First-principles data

Formula & Symmetry & System & Theory & Remark & Conduction-band effective mass [m_e] \\
\hline
Ge3Si13 & Cm & +1% uniaxial strain along [100] & DFT (PBE) & doubtful & 0.30 \\